With HSE06 hybrid DFT, we obtain for a (100)-oriented surface of Ca3Pd2 (space group P4/mbm) (15.4 Å thick film) a work function of 2.99 eV.
Calculations on a neutral vacant Mg site (site 2 of 5) in Mg13Co (space group C2/m) (28-atom supercell) with r²SCAN+rVV10 yield a density of states within about 0.4 eV of the Fermi level of 0.416 states/eV per atom.
Calculations on a neutral vacant Sb site (site 2 of 2) in Ga3PSb2 (space group P3m1) (supercell size: 24 atoms, reference: pure elements) with DFT-LDA (remark: doubtful: it includes the strain energy of another functional's geometry) yield a defect formation energy of 2.54 eV.
Calculations on the (100) surface of HfPd2Si2 (space group I4/mmm) (3.9 Å film) with GGA-PBEsol yield a surface energy of 1.78 J/m2.
With r2SCAN meta-GGA, we obtain for Ta2W3Al6 (space group Amm2) a density of states within about 0.4 eV of the Fermi level of 0.443 states/eV per atom.
Calculations on a (100) film of PtSnSe (about 9 Å thick, with Pb for the outermost Sn) with v2-sregTM yield a work function of 4.57 eV.
With GGA-PBEsol, we obtain for the (11-20) surface of Ru5Ni2 (space group R-3m) (5.3 Å film) a density of states within about 0.2 eV of the Fermi level of 1.435 states/eV per atom.
With PET-MAD-S 1.6 (machine-learned potential), we obtain for Sn substituting for Bi in Nb3Bi (space group Pm-3n) (1 in 8) a substitution energy of -0.79 eV.
With GGA-PBEsol, we obtain for an In substitutional on Fe (next to 4 Fe and 4 Ga) in D03 Fe3Ga (on 1 of 24 sublattice sites) a substitution energy of 1.60 eV.
With GGA-PBEsol, we obtain for a (0001)-oriented surface of ordered YGa1.5Al1.5 (space group R-3m) (9.3 Å thick film) (remark: doubtful) a density of states within about 0.2 eV of the Fermi level of 0.629 states/eV per atom.
Calculations on ordered Rb0.5Li0.5HBr2 (space group I222) with PET-MAD-S 1.6 (machine-learned potential) yield a shear modulus (Hill average) of 6.09 GPa, a Young's modulus (Hill average) of 15.68 GPa, a highest zone-centre vibration of the computed cell of 834.1 cm⁻¹, a Poisson's ratio (Hill average) of 0.287, a longitudinal speed of sound in a polycrystal of 2.546 km/s and a transverse speed of sound in a polycrystal of 1.392 km/s.
Calculations on a neutral vacant Zn site (next to 4 Ir and 8 Zn) in IrAu2Zn5 (space group C2/m) (32-atom supercell) with r2SCAN meta-GGA yield a mean outward shift of the defect site's first shell of neighbours of -0.101 Å and a largest shift of a host atom of 0.313 Å.
Calculations on a (010)-oriented surface of Hf2S3 (space group C2/m) (5.3 Å thick film) with GGA-PBEsol yield a work function of 4.33 eV.
Calculations on RhPd3Te6 (space group R3) with HSE06 hybrid DFT yield a density of states within about 0.4 eV of the Fermi level of 0.442 states/eV per atom.
Calculations on RhCu4Zn5 (space group P4/mmm) with OFR2 (remark: doubtful: it includes the strain energy of another functional's geometry) yield an energy of formation of -0.16 eV/atom.
With PET-OMAD-S+D3(BJ) (machine-learned potential), we obtain for a 2D slab of ScSb5Se6Te3 (space group Cm) (1L nanosheet) a cleavage energy of 0.72 J/m2.